Q: What does r2SCAN give for monoclinic Mg₂Pt₂Ge [No. 15]?
A: The Vzz(Pt) is -32.1 ×10²¹ V/m² and the ηQ(Pt) is 0.66.

Q: What does HSE06 give for trigonal K₃Zn₂F₉ [No. 164]?
A: The max abs(m) in Zn atomic spheres is 0.24 μ_B and the max abs(m) in F atomic spheres is 0.22 μ_B.

Task: estimate the r2SCAN with spin–orbit coupling result for trigonal RbMnSbCl₆ [No. 149].
Answer: m_orb(Mn) for M ∥ c 0.005 μ_B and Mn orbital magnetic moment (spin quantization axis along a) 0.005 μ_B

Task: estimate the r2SCAN result for orthorhombic Fe₂CoSi [No. 47].
Answer: A^U 3.9

Q: What does r2SCAN give for the NbN/Cd₂SeTe(001) contact?
A: The specific interfacial energy is 0.89 J/m2.

Q: What does r2SCAN+rVV10 give for tetragonal Ba₂AuTe₂F₂ [No. 115]?
A: The magnitude of the Au quadrupole coupling constant is 72.6 MHz and the highest NQR transition frequency for Au is 36.3 MHz.

Q: What does r2SCAN with HSE06 band edges give for Cr on Nb's site in B-Nb2O5 [C2/c] (in the growth that favours it most)?
A: The defect formation energy at the valence band maximum (q = +1) is -0.12 eV, the defect formation energy at the valence band maximum (q = 0) is 1.66 eV, the defect formation energy at the valence band maximum (q = -1) is 3.85 eV and the defect formation energy at the valence band maximum (q = -2) is 6.04 eV.

Task: estimate the r2SCAN with HSE06 band edges result for La-site Dy in monoclinic La₂Zr₂O₇ [No. 12] (in the growth regime where the defect forms most readily).
Answer: formation energy (EF = Eg/2) 0.33 eV

Task: estimate the r2SCAN result for tetragonal RuAsO₄ [No. 109].
Answer: magnon velocity (minimum) 4.6 km s⁻¹

Q: What does r2SCAN give for the 193Ir Mössbauer spectrum of tetragonal RuIr₂ [No. 139]?
A: The Ir Mössbauer ΔEQ is 0.30 mm/s, the Vzz(Ir) is 1.95 ×10²¹ V/m² and the ηQ(Ir) is 0.00.

Q: What does r2SCAN give for CaV2O6 [C2/c] (at 300 K)?
A: The phonon thermal conductivity is 2.8 W/m-K, the isotopically pure lattice thermal conductivity is 2.8 W/m-K, the lattice thermal conductivity κL for 100 nm grains is 2.5 W/m-K, the lattice component of thermal diffusivity is 1.5 mm²/s and the heat-capacity-weighted phonon–phonon linewidth in per cent of frequency is 2.7.

Task: estimate the r2SCAN with HSE06 band edges result for Sn-site Mn in pirquitasite (Ag₂ZnSnS₄) [No. 82] (in the growth regime where the defect forms most readily) (remark: further charges may be stable).
Answer: formation energy (EF = Eg/2) 0.93 eV

Q: What does r2SCAN give for the 197Au Mössbauer spectrum of tetragonal Ti₂IrAu [No. 123]?
A: The Au Mössbauer ΔEQ is -0.27 mm/s, the Vzz(Au) is -2.55 ×10²¹ V/m² and the ηQ(Au) is 0.00.

Task: estimate the r2SCAN result for tetragonal Sc₅FeZn₄ [No. 123].
Answer: total magnon bandwidth W_mag 455 meV

Task: estimate the r2SCAN with spin–orbit coupling result for orthorhombic CoNi₅Rh₂ [No. 55].
Answer: Rh orbital magnetic moment (spin quantization axis along a) 0.073 μ_B and m_orb(Rh) for M ∥ b 0.073 μ_B

Q: What does r2SCAN with spin–orbit coupling give for orthorhombic CrFe₂Rh₃ [No. 65]?
A: The m_orb(Cr) for M ∥ c is 0.006 μ_B and the Cr orbital magnetic moment (spin quantization axis along a) is 0.014 μ_B.

Task: estimate the r2SCAN result for the 193Ir Mössbauer spectrum of CaIrSb2 [P4/nmm].
Answer: Ir Mössbauer ΔEQ -0.61 mm/s, Vzz(Ir) -3.95 ×10²¹ V/m² and ηQ(Ir) 0.00

Q: What does r2SCAN give for Na6OsO6(O2) [P-1]?
A: The electron occupation of the 5d subshell per osmium atom is 4.7, the occupied Os 5d band centre relative to the VBM is -6.71 eV, the electron occupation of the 2p subshell per oxygen atom is 4.9 and the occupied O 2p band centre relative to the VBM is -3.26 eV.

Task: estimate the r2SCAN result for the 193Ir Mössbauer spectrum of monoclinic IrPdGe₂ [No. 11].
Answer: Ir Mössbauer ΔEQ 2.01 mm/s, Vzz(Ir) 11.5 ×10²¹ V/m² and ηQ(Ir) 0.92

Task: estimate the r2SCAN with spin–orbit coupling result for tetragonal MgCo₄Ga₅ [No. 123].
Answer: magnetic anisotropy constant K -0.21 MJ/m³ and magnetic anisotropy energy (MAE) -0.042 meV per magnetic atom

Q: What does r2SCAN give for monoclinic Ti(PO₄)F [No. 15]?
A: The rms displacement u_rms of O along [100] at T = 298 K is 0.092 Å, the rms displacement u_rms of O along [010] at T = 298 K is 0.088 Å, the u_rms of O along c at 298 K is 0.093 Å, the rms displacement u_rms of F along [100] at T = 298 K is 0.108 Å, the rms displacement u_rms of F along [010] at T = 298 K is 0.099 Å and the u_rms of F along c at 298 K is 0.107 Å.

Task: estimate the r2SCAN with spin–orbit coupling result for hole transport in triclinic C₁₆H₈Cl₂Cu₂N₄O₂ [No. 2] (remark: The undoped crystal's own electrons and holes change the coefficient by 10 μV/K or more up to 10¹⁹ per cm³ at 300 K, up to 10²⁰ at 600 K and up to 10²¹ at 900 K, and the second set's often at heavier doping and lower temperature too. Those values hang on the gap, and on giving electrons and holes the same relaxation time. r2SCAN usually makes a gap too narrow. HSE06 gives these bands a gap of 0.80 eV; The holes are so heavy that they may hop rather than move in bands, which the calculation assumes).
Answer: S at carrier concentration 1e+18 cm⁻³ and T = 300 K 17 μV/K

Task: estimate the r2SCAN with spin–orbit coupling result for tetragonal ordered Mn₃Ge₀.₅Si₀.₅ [No. 123].
Answer: magnetic anisotropy constant K -0.63 MJ/m³ and magnetic anisotropy energy (MAE) -0.069 meV per magnetic atom

Q: What does HSE06 with spin–orbit coupling give for holes in Cu2ZnGeSe2S2 [Fmm2]?
A: The S at carrier concentration 1e+18 cm⁻³ and T = 600 K is 582 μV/K, the S at carrier concentration 1e+19 cm⁻³ and T = 600 K is 386 μV/K, the S at carrier concentration 1e+20 cm⁻³ and T = 600 K is 212 μV/K and the S at carrier concentration 1e+21 cm⁻³ and T = 600 K is 117 μV/K.

Q: What does r2SCAN give for monoclinic Fe₂Pd₈Pt [No. 12]?
A: The Vzz(Pt) is -1.67 ×10²¹ V/m² and the ηQ(Pt) is 0.36.

Task: estimate the r2SCAN result for triclinic ordered Hf₀.₅Ti₀.₅O₂ [No. 2].
Answer: effective mass of the hole polaron 4.9 m0

Q: What does r2SCAN with spin–orbit coupling give for holes in MoS2 [P63/mmc]?
A: The maximum power factor per unit relaxation time (PF/τ) at 600 K is 14 ×10¹⁰ W/(m K² s).

Task: estimate the r2SCAN result for tetragonal Ba₃Rh₄Ge₁₆ [No. 139].
Answer: position of the lowest plasmon resonance 13.32 eV and width of the energy range where the principal components of Re ε differ in sign 0.00 eV

Q: What does HSE06 give for a vacant Ge site in tetragonal CdIn₂GeAs₄ [No. 121]?
A: The transition level (0/+2) above Ev is 0.24 eV and the transition level (0/+2) below Ec is 0.22 eV.

Task: estimate the r2SCAN with spin–orbit coupling result for hexagonal Zr₆FeSe₂ [No. 189].
Answer: m_orb(Fe) for M ∥ c 0.065 μ_B and m_orb(Fe) for M ∥ [210] 0.036 μ_B

Q: What does HSE06 with spin–orbit coupling give for orthorhombic MnAlSi [No. 62]?
A: The conductivity-to-relaxation-time ratio (undoped, a direction, 900 K) is 9.9e-05 ×10¹⁸ per Ω m s, the intrinsic electrical conductivity in the b direction divided by the relaxation time at 900 K is 0.00014 ×10¹⁸ per Ω m s and the undoped conductivity σ along lattice vector c divided by scattering time τ at 900 K is 7.8e-05 ×10¹⁸ per Ω m s.

Q: What does r2SCAN give for tetragonal Y₂ZrInO [No. 123]?
A: The Vzz(Y) is 2.67 ×10²¹ V/m² and the ηQ(Y) is 0.86.